PET-OMat-S (machine-learned potential) gives hexagonal Hf3Zr3AgSb2 [P-62m] a stiffness matrix element C44 of 66.26 GPa, a Voigt-Reuss-Hill Poisson ratio ν_VRH of 0.330, a longitudinal sound speed in the polycrystalline material of 4.202 km s⁻¹, a transverse elastic wave velocity in the polycrystal of 2.115 km s⁻¹ and a Debye temperature from elastic wave velocities of 251.8 K.

PET-MAD-S 1.6+D3(BJ) (machine-learned potential) gives SrGeV2O8 [P-3] a stiffness matrix element C44 of 40.73 GPa, a Voigt-Reuss-Hill Poisson ratio ν_VRH of 0.137, a longitudinal sound speed in the polycrystalline material of 4.424 km s⁻¹, a transverse elastic wave velocity in the polycrystal of 2.869 km s⁻¹ and a Debye temperature from elastic wave velocities of 395.3 K.

PET-OMat-S (machine-learned potential) predicts that rhombohedral KTiTe2 [R3m] (on the lattice of KZrTe2) has a stiffness matrix element C44 of 13.76 GPa, a Voigt-Reuss-Hill Poisson ratio ν_VRH of 0.238, a longitudinal sound speed in the polycrystalline material of 3.236 km s⁻¹, a transverse elastic wave velocity in the polycrystal of 1.897 km s⁻¹ and a Debye temperature from elastic wave velocities of 197.2 K.

MACE-MPA-0 (machine-learned potential) gives Au4Cu3Li [I4/mmm] a stiffness matrix element C44 of 62.72 GPa, a Voigt-Reuss-Hill Poisson ratio ν_VRH of 0.376, a longitudinal sound speed in the polycrystalline material of 3.298 km s⁻¹, a transverse elastic wave velocity in the polycrystal of 1.471 km s⁻¹ and a Debye temperature from elastic wave velocities of 199.8 K.

MACE-MPA-0 (machine-learned potential) predicts that Pt3Si4 [C2/m] has a stiffness matrix element C44 of 38.99 GPa, a Voigt-Reuss-Hill Poisson ratio ν_VRH of 0.399, a longitudinal sound speed in the polycrystalline material of 4.608 km s⁻¹, a transverse elastic wave velocity in the polycrystal of 1.886 km s⁻¹ and a Debye temperature from elastic wave velocities of 252.0 K.

MACE-MPA-0 (machine-learned potential) gives tetragonal Sr4CuAuSb2 [P4/mmm] (on the lattice of Sr4CuAuBi2) a stiffness matrix element C44 of 12.45 GPa, a Voigt-Reuss-Hill Poisson ratio ν_VRH of 0.234, a longitudinal sound speed in the polycrystalline material of 2.888 km s⁻¹, a transverse elastic wave velocity in the polycrystal of 1.702 km s⁻¹ and a Debye temperature from elastic wave velocities of 176.8 K.

MACE-MPA-0 (machine-learned potential) predicts that tetragonal YMnNiP2 [I-4m2] has a stiffness matrix element C44 of 73.75 GPa, a Voigt-Reuss-Hill Poisson ratio ν_VRH of 0.243, a longitudinal sound speed in the polycrystalline material of 5.874 km s⁻¹, a transverse elastic wave velocity in the polycrystal of 3.421 km s⁻¹ and a Debye temperature from elastic wave velocities of 466.4 K.

SevenNet-l3i5 (machine-learned potential) predicts that tetragonal HfZr4C4As [I4/mmm] has a stiffness matrix element C44 of 72.23 GPa, a Voigt-Reuss-Hill Poisson ratio ν_VRH of 0.259, a longitudinal sound speed in the polycrystalline material of 6.661 km s⁻¹, a transverse elastic wave velocity in the polycrystal of 3.800 km s⁻¹ and a Debye temperature from elastic wave velocities of 516.2 K.

PET-OMat-S (machine-learned potential) predicts that tetragonal MnCo2Ni [I-4m2] has a stiffness matrix element C44 of 191.2 GPa, a Voigt-Reuss-Hill Poisson ratio ν_VRH of 0.141, a longitudinal sound speed in the polycrystalline material of 5.668 km s⁻¹, a transverse elastic wave velocity in the polycrystal of 3.663 km s⁻¹ and a Debye temperature from elastic wave velocities of 547.6 K.

MACE-MPA-0 (machine-learned potential) gives tetragonal Bi3O4I [P4/mmm] a stiffness matrix element C44 of 9.43 GPa, a Voigt-Reuss-Hill Poisson ratio ν_VRH of 0.326, a longitudinal sound speed in the polycrystalline material of 3.183 km s⁻¹, a transverse elastic wave velocity in the polycrystal of 1.617 km s⁻¹ and a Debye temperature from elastic wave velocities of 198.8 K.

PBEsol gives tetragonal TaCrIr6 [P4/mmm] a stiffness matrix element C44 of 276.3 GPa, a Voigt-Reuss-Hill Poisson ratio ν_VRH of 0.234, a longitudinal sound speed in the polycrystalline material of 5.642 km s⁻¹, a transverse elastic wave velocity in the polycrystal of 3.325 km s⁻¹ and a Debye temperature from elastic wave velocities of 454.1 K.

PET-OMat-S (machine-learned potential) predicts that tetragonal CrCoPd6 [P4/mmm] (remark: not the ground state) has a stiffness matrix element C44 of 93.26 GPa, a Voigt-Reuss-Hill Poisson ratio ν_VRH of 0.256, a longitudinal sound speed in the polycrystalline material of 4.319 km s⁻¹, a transverse elastic wave velocity in the polycrystal of 2.473 km s⁻¹ and a Debye temperature from elastic wave velocities of 335.2 K.

PET-OMat-S (machine-learned potential) predicts that tetragonal Ni4AgAl5 [P4/mmm] has a stiffness matrix element C44 of 82.23 GPa, a Voigt-Reuss-Hill Poisson ratio ν_VRH of 0.319, a longitudinal sound speed in the polycrystalline material of 5.930 km s⁻¹, a transverse elastic wave velocity in the polycrystal of 3.058 km s⁻¹ and a Debye temperature from elastic wave velocities of 434.6 K.

PET-OMat-S (machine-learned potential) gives rhombohedral Sr2AuP [R3m] a stiffness matrix element C44 of 13.08 GPa, a Voigt-Reuss-Hill Poisson ratio ν_VRH of 0.271, a longitudinal sound speed in the polycrystalline material of 3.003 km s⁻¹, a transverse elastic wave velocity in the polycrystal of 1.683 km s⁻¹ and a Debye temperature from elastic wave velocities of 175.0 K.

EAM (force field) gives Ag9Au [P4/m] a stiffness matrix element C44 of 47.94 GPa, a Voigt-Reuss-Hill Poisson ratio ν_VRH of 0.364, a longitudinal sound speed in the polycrystalline material of 3.576 km s⁻¹, a transverse elastic wave velocity in the polycrystal of 1.653 km s⁻¹ and a Debye temperature from elastic wave velocities of 215.6 K.

PET-OMat-S (machine-learned potential) gives hexagonal Ni3CoInBi [P-6m2] a stiffness matrix element C44 of 16.48 GPa, a Voigt-Reuss-Hill Poisson ratio ν_VRH of 0.411, a longitudinal sound speed in the polycrystalline material of 3.920 km s⁻¹, a transverse elastic wave velocity in the polycrystal of 1.527 km s⁻¹ and a Debye temperature from elastic wave velocities of 210.7 K.